Simulation summary

Q: What does B2GP-PLYP-D3(BJ)//ωB97X-D3(BJ) give for the gas-phase dissociative ionization e⁻ + GaMe2(SiH3) → GaMe(SiH3) + CH3⁺ + 2 e⁻ (remark: not checked against measurements)?
A: The thermodynamic threshold (T = 0 K) is 12.85 eV.

Q: What does RPBE ΔSCF on r2SCAN+rVV10 geometries give for a Si atom (in C6H19N3Si; bonded to 3 N, and to O of the surface) of reacted SiH(NMe2)3 (rearranged) on (111) surface of iridium with 25% of its fcc hollows occupied by oxygen in a 2×2 superstructure (0.98 nm⁻² coverage) (remark: its lab check passed, but had no case like this; other products may be lower; the hole is probably overscreened in this small cell)?
A: The binding energy Eb of the silicon 2p3/2 level with respect to the Fermi energy after calibration to one experimental line is 101.94 eV.

Task: estimate the r2SCAN result for C on Al's site next to interstitial H in alpha-Al2O3 (space group R-3c) (charge +2, atom: O with 1 C at 1.29 Å and 2 Al at 1.98 to 1.99 Å, 1.3 Å from the defect).
Answer: net Bader charge on O in the ground state -1.37 e and Bader charge difference Δq of O (defective minus pristine crystal) 0.30 e

Task: estimate the PBEsol on HSE06 geometries result for the complex formed by F substituting for C and a missing Si atom in 4H-SiC (space group P63mc) (4H polytype, charge +1, spin 1, on the hexagonal site of Si and the quasi-cubic site of C, about Cs symmetry, nucleus: Si with 4 C at 1.82 to 1.90 Å, 1.82 Å from the atom with the most spin) (remark: the isotropic part lacks core polarization).
Answer: Fermi-contact hyperfine coupling a for silicon-29 8.61 MHz and silicon-29 dipolar hyperfine coupling constant (A∥ − A_iso)/2 -0.55 MHz

Task: estimate the r2SCAN result for an In atom (bonded to 5 O; 3.92 Å from the defect) at an O vacancy (charge +2; the missing O was bonded to 1 In and 2 Zn; nearest metals In at 2.3 Å, Zn at 2.6 Å, Zn at 2.9 Å, Zn at 2.9 Å and Zn at 3.1 Å) in In-Ga-Zn oxide (amorphous, 1:3:6 metal atomic ratio) (remark: not checked against measurements; a learned potential made the glass; without the cell's charged background, about 0.2 eV higher per unit of positive charge; with the core hole its sign may differ).
Answer: initial-state ΔBE(In 1s) vs. the In mean in the defect-free film -0.22 eV and In 1s BE shift (initial state only, same atom, defective minus pristine) 0.08 eV

Q: What does r2SCAN give for F_i in amorphous InGaZnO4 generated with a cooling rate of 3 K/ps (at a site where it rests at charge -1 as a fluoride ion, with F bonded to Zn at 2.05 Å, Zn at 2.20 Å, In at 2.31 Å, In at 2.51 Å, Fermi level at the conduction band minimum, against ½F2) (remark: a learned potential made the glass; not checked against measurements; one site in one model; includes a lasting rearrangement of the glass)?
A: The defect formation energy, q = -1 is -2.91 eV.

Task: estimate the ωB97M-V//ωB97X-D3(BJ) result for the gas-phase dissociative ionization e⁻ + TaCl4(NEt2) → TaCl4 + NEt2⁺ (rearranged) + 2 e⁻ (remark: not checked against measurements).
Answer: thermodynamic threshold (T = 0 K) 8.30 eV

Task: estimate the HSE06 result for In substituting for Si in alpha-Si3N4 (Wyckoff position 6c, coordinated by 4 N at an average distance of 1.74 Å) (remark: the carriers may be the host's own; a charge may not be stable; not checked against measurements).
Answer: lower limit of the stable charge states -3 e

Task: estimate the PBEsol result for the band of the O-H stretch of hydrogen-bonded OH bonded to Si (the 2nd highest in wavenumber of 3 such; one mode per cell) at the reacting site before the step O-H* + HfCl4 → O-HfCl3* + HCl on amorphous SiO2 with 4.1 OH per nm² (1.5 nm² cell) (remark: not checked against measurements; one small patch, and a learned potential made the glass).
Answer: IR intensity per cell with the field normal to the surface 1.9 km/mol

Task: estimate the scalar-relativistic r2SCAN result for the Ne + Xe system (two neutral atoms in free space) (for the lowest state found, signed by the polarity of the xenon end).
Answer: dipole moment μ at an interatomic distance of 3 Å -0.14 D and dipole moment μ at an interatomic distance of 3.25 Å -0.06 D

Q: What does ωB97X-D3(BJ) give for gaseous HO2⁻ (singlet, anion of: hydroperoxyl radical)?
A: The zero point energy (ZPE) is 0.364 eV.

Task: estimate the ωB97X-D3(BJ) result for the gas-phase protolysis Ir(MeCp)(chd) + HCl → Ir(chd)Cl + MeCpH (MeCpH: 1-methylcyclopentadiene, chd: 1,3-cyclohexadiene).
Answer: length of the reacting Ir–C bond in the first reactant 2.18 angstrom, Mayer bond order of the first reactant's reacting iridium–carbon bond 2.12, net charge on the Ir atom in reactant 1 by Hirshfeld partitioning 0.15 e, length of the reacting H–Cl bond in the second reactant 1.28 angstrom and Mayer bond index for the H-Cl bond that reacts in the second reactant 0.99

Task: estimate the PBEsol ΔSCF on r2SCAN+rVV10 geometries result for an N atom (in C6H18N3Sn; bonded to 2 C and Sn; N-C 1.45 Å, N-Sn 2.06 Å) of reacted Sn(NMe2)4 (split into C6H18N3Sn (on Ru) and C2H6N (on Ru)) on O-precovered Ru(0001) (0.25 ML, hcp sites, 2×2) (0.99 nm⁻² coverage) (remark: not checked against measurements; other products may be lower).
Answer: N 1s core-level shift (CLS) from N bonded to 2 C and one Sn in the isolated Sn(NMe2)4 molecule, aligned to the vacuum level by adding the adsorbate-free slab's work function -0.45 eV

Q: What does PBEsol give for a substitutional Co atom in α-Ti (space group P63/mmc) (remark: this method missed its lab check)?
A: The defect relaxation volume is -8.1 Å^3, the formation energy sensitivity to equibiaxial tensile strain in the (001) plane, ∂E_form/∂ε is 50 meV/% and the formation energy change per unit tensile strain under [100] uniaxial stress is 14 meV/%.

Q: What does transition-state theory on rev-vdW-DF2//r2SCAN+rVV10 (no better than guessing on published processes) give for the initial uptake of tricarbonyl(trimethylenemethane)ruthenium after the inhibitor hexafluoroacetylacetone (enol) (100 Pa; a full layer wherever it stays) on clean TiN(100) vs. a-SiO2 with 4.1 OH/nm² (precursor pressure at the surface 10 Pa) (remark: this method missed its lab check on sticking probabilities; first steps on ideal surfaces, not a film's selectivity; one patch of a glass that a learned potential made; the reference surface relaxed to a lower form; the slab has a lower form; this approach missed its lab check on selectivity; uptake on TiN(100) may be too low)?
A: The log10 of the uptake rate on TiN(100) over that on SiO2 at 150 °C is -42.6.

Q: What does rev-vdW-DF2 give for Al(CH3)2BrCl adsorbed on Al-terminated Al3Ti(110) (remark: this method missed its lab check)?
A: The ΔEf (vs. Al(s), HBr(g), CH4(g), HCl(g), H2(g)) is -2.49 eV.

Q: What does r2SCAN-D4//ωB97X-D3(BJ) give for the gas-phase dissociative electron attachment e⁻ + CuF(vtms) → Cu(vtms) + F⁻ (vtms: vinyltrimethylsilane) (remark: not checked against measurements)?
A: The thermodynamic threshold (T = 0 K) is 2.64 eV.

Task: estimate the PBEsol on r2SCAN geometries result for Al in an interstitial position in tetragonal Ta4N5 (space group I4/m) (remark: not checked against measurements).
Answer: dissolution energy of Al, referenced to bulk Al 0.24 eV

Task: estimate the TASK on r2SCAN geometries result for 4H-SiC (P63mc) with Sn on 6.25% of the Si sites (3.0×10²¹ cm⁻³) (periodic array of neutral dopants, site beside 4 C (hexagonal), at the undoped r2SCAN lattice, site symmetry 3m, no spin-orbit coupling) (remark: not checked against measurements; another form is close in energy, and other methods may prefer it).
Answer: dopant-induced VB edge shift (host-core reference) 0.146 eV, VBM spectral weight 74 %, Sn-projected weight of the valence-band edge 11 %, host-core-aligned shift of the conduction band minimum (CBM) with doping 0.082 eV, CBM spectral weight 95 % and Sn contribution to the conduction band minimum 4.6 %

Q: What does harmonic transition-state theory on r2SCAN+rVV10//rev-vdW-DF2 give for the reaction C2H2* → CHC* + H* on Hf/N-terminated HfN(100) (remark: the same calculation in rev-vdW-DF2 missed its lab check on barriers; the program warned about an electronic state)?
A: The log₁₀ of the forward rate constant kf (s⁻¹) at 200 °C is 4.3, the log₁₀ of the forward rate constant kf (s⁻¹) at 300 °C is 5.8, the log₁₀ of the forward rate constant kf (s⁻¹) at 400 °C is 6.9 and the base-10 logarithm of the per-site reverse rate constant in s⁻¹ at 300 °C and unit coverages is 3.9.

Q: What does ωB97M-V//ωB97X-D3(BJ) give for gaseous AlMe(OAc) (name: (acetato)(methyl)aluminium)?
A: The positive-ion energy change on relaxing from the neutral's geometry is -1.11 eV and the E(anion, optimized) − E(anion, neutral geometry) is -0.43 eV.

Task: estimate the RPBE on r2SCAN geometries result for V substituting for Ti in amorphous Ti42C17N41 (mean across local environments, one per site) (remark: not checked against measurements; a learned potential made the glass; sites were chosen for an easy hop of the host's atom).
Answer: vacancy binding energy, Eb, with a neighbouring Ti vacancy (positive if attractive) 0.10 eV, vacancy-mediated migration barrier into an adjacent Ti vacancy 1.59 eV and ΔEa vs Ti self-diffusion, vacancy hop (barrier difference − binding) 0.16 eV

Q: What does HSE06 on r2SCAN geometries give for InGaZnO4 (R3m) with Ti on 11.1% of the Ga sites (1.4×10²¹ cm⁻³) (crystal with Ga and Zn in separate layers, periodic array of neutral dopants, at the undoped r2SCAN lattice, no spin-orbit coupling) (remark: not checked against measurements)?
A: The calculated host bandgap before doping is 2.995 eV.

Q: What does harmonic transition-state theory on optB88-vdW//rev-vdW-DF2 give for the reaction SiH3N(CH3)2* → N(CH3)2* + SiH3* on Si/Ti-terminated C54-TiSi2(131) (axes a < b < c) (remark: the same calculation in rev-vdW-DF2 missed its lab check on barriers)?
A: The log₁₀ of the forward rate constant kf (s⁻¹) at 200 °C is 12.3, the log₁₀ of the forward rate constant kf (s⁻¹) at 300 °C is 12.4, the log₁₀ of the forward rate constant kf (s⁻¹) at 400 °C is 12.5, the base-10 logarithm of the per-site reverse rate constant in s⁻¹ at 300 °C and unit coverages is 6.1 and the log10 of the reaction probability per gas-surface collision at 300 °C is 0.0.